First-principles data

When Bi2Sb2Se3Te3 (R-3m) (R-3m order with 20% unlike pairs) is calculated with HSE06+D3(BJ) (remark: doubtful: it includes the strain energy of another functional's geometry), the energy relative to the R-3m ordering with 0% unlike pairs is 3.842 meV per atom.
When PtNi3Ta8 (Ibam, no. 72) is calculated with HSE06 (remark: doubtful: it includes the strain energy of another functional's geometry), the formation energy is -0.31 eV/atom.
We ran PBEsol on Cu4Y3Ge4 (Immm, no. 71) and found that its formation energy is -0.70 eV/atom.
When Cu2AgCo9 (P-1, no. 2) ((001)-plane biaxial strain: -1.5%) is calculated with PBEsol, the net magnetic moment μ is 1.24 μB per atom.